## Li4Ca3Si2N6 in C2/m
DFT (r2SCAN) results
theoretical maximum gap around the Fermi energy: 2.767 eV
theoretical occupied-unoccupied gap: 2.767 eV

## SrZn2 in P63/mmc, (10-10) surface, 10.0 Å film
hybrid DFT (HSE06) results
electronic DOS in a window of about ±0.2 eV centered on the Fermi energy: 0.545 states/eV per atom

## SrInAlTe4, (100) film, about 12 Å thick (on the ordered crystal's own axes), with Se for the outermost Te
optB88-vdW results
ionization energy: 5.65 eV

## VPt₃S₈ in P3̄m1, No. 164
vdW-DF-cx results
electronic DOS in a window of about ±0.4 eV centered on the Fermi energy: 0.274 states/eV per atom
spin polarisation near the Fermi level: 64.86 %
maximum local spin moment: 1.206 Bohr magnetons

## WIrRh in P21/m, (010) surface, 10.8 Å film
hybrid DFT (HSE06) results
remark: doubtful: it includes the strain energy of another functional's geometry
surface energy γ: 2.88 J/m2

## CaMnRuGe2 in I-4m2, (100) surface, 4.0 Å film
hybrid DFT (HSE06) results
magnetic moment per atom: 0.79 μB per atom

## HfNbRh6 in P4/mmm, neutral Hf-on-Rh antisite (site 1 of 2), 32-atom cell
DFT (r2SCAN) results
average outward displacement of the defect's nearest neighbors: 0.046 Å
maximum host-atom displacement: 0.163 Å

## AuAg5In2 in Pbam, Cd substituting for Ag (site 3 of 3), 1 in 20
DFT-PBEsol results
substitutional energy: 0.07 eV

## Mg3La4Y in P4/mmm, (110) surface, 8.2 Å film
hybrid DFT (HSE06) results
vacuum work function: 3.03 eV

## ordered Hf₀.₇₅Zr₀.₂₅Fe in P4/mmm, No. 123
hybrid DFT (HSE06) results
remark: doubtful: it includes the strain energy of another functional's geometry
heat of formation: 0.12 eV per atom

## Sc6P2As3Sb in C2/m
DFT (r2SCAN) results
average distance from Sc to its 6 nearest neighbors: 2.749 Å

## Zr4SnSe5Te5 in P3m1, S substituting for Se (site 5 of 5), 1 in 20
rVV10 results
electronic DOS in a window of about ±0.4 eV centered on the Fermi energy: 0.319 states/eV per atom

## V₇Zn in R3̄m, No. 166
DFT (r2SCAN) results
electronic DOS in a window of about ±0.4 eV centered on the Fermi energy: 1.133 states/eV per atom

## (001) Au₂Cu surface in I4/mmm, No. 139, 11.4 Å film
DFT (LDA) results
remark: doubtful: it includes the strain energy of another functional's geometry
surface energy γ: 1.17 J/m2

## KMg₃CdP₃ in Pmm2, No. 25
DFT (r2SCAN) results
mean atomic volume: 23.9 A^3/atom

## Mo₂Ru₅Cu in Amm2, No. 38
N12 results
electronic DOS in a window of about ±0.4 eV centered on the Fermi energy: 0.831 states/eV per atom

## W₂Ru₃Ir₃ in P6̄m2, No. 187, W_{Ru} (q = 0), 24-atom cell
DFT (LDA) results
electronic DOS in a window of about ±0.4 eV centered on the Fermi energy: 0.645 states/eV per atom

## HfNb₂TiO₈ in Pmm2, No. 25, V_{Nb} (q = 0) (site 2 of 2), 24-atom cell
DFT (r2SCAN) results
average outward displacement of the defect's nearest neighbors: 0.174 Å
maximum host-atom displacement: 0.370 Å

## Zr₂MnRh, (110)-oriented slab, about 11 Å thick, with Ti for the outermost Mn
EV93 results
remark: doubtful
vacuum work function: 3.52 eV

## HfCo₆Ge₄Si₂ in P312, No. 149, Ga_{Ge} (site 1 of 3), 1 in 12
hybrid DFT (HSE06) results
remark: doubtful: it includes the strain energy of another functional's geometry
substitutional energy: 0.36 eV

## NaIO₃ (sodium iodate) in Pnma, No. 62, (100) facet, 12.8 Å film
r²SCAN+rVV10 results
theoretical minimum direct band gap: 3.980 eV

## As2Se3 in C2/m, Cu substituting for As (6-fold site), 1 in 12
r²SCAN+rVV10 results
substitutional energy: 0.70 eV

## UPdSn in P6₃/mmc, No. 194, V_{U} (q = 0), 36-atom cell
DFT (LDA) results
electronic DOS in a window of about ±0.4 eV centered on the Fermi energy: 1.632 states/eV per atom
spin polarisation near the Fermi level: 42.02 %
total magnetic moment per cell: 26.26 Bohr magnetons
maximum local spin moment: 2.081 Bohr magnetons

## (001) Al₅S₈ surface in F4̄3m, No. 216, 4.9 Å film
DFT (r2SCAN) results
mean distance to the closest neighbouring atom: 2.297 Å
slab thickness d between the centres of the outermost atoms: 2.811 Å
minimum nearest-neighbour distance: 2.288 Å

## ordered CaSe₀.₅Te₀.₅ in P4/mmm, No. 123
DFT (r2SCAN) results
lattice parameter a: 4.367 Å
lattice constant c: 6.175 Å

## (112̄0) MgYNi₂Si₂ surface in P3̄m1, No. 164, 6.0 Å film
DFT (r2SCAN) results
surface energy γ: 1.61 J/m2

## Sc₃Sb₂S in P3̄m1, No. 164, V_{S} (q = 0), 24-atom cell
hybrid DFT (HSE06) results
electronic DOS in a window of about ±0.4 eV centered on the Fermi energy: 0.318 states/eV per atom

## Rh₄Cu in I4/m, No. 87
HISS results
theoretical bandgap: 0.00 eV

## ScTaN₂ in P6₃/mmc, No. 194, Sb_{Sc}, 1 in 8
DFT-PBEsol results
lattice parameter a: 3.063 Å
lattice constant c: 10.63 Å
average distance from the dopant site to its 6 nearest neighbors: 2.288 Å
relative change in volume per atom: 2.079 %

## (010) CsAsH₂ surface in Cm, No. 8, 8.9 Å film
SCAN+rVV10 results
theoretical bandgap: 2.03 eV

## Cs₄KCuO₂Se in P4/mmm, No. 123, I_{Se}, 1 in 4
DFT (r2SCAN) results
remark: doubtful: the moment doesn't fit the electron count, so bands are partly filled on this k-mesh
total magnetic moment per cell: 0.750 Bohr magnetons
maximum local spin moment: 0.009 Bohr magnetons

## Hf2TiInN in P4/mmm, neutral O interstitial, 30-atom cell
DFT-PBEsol results
maximum host-atom displacement: 0.264 Å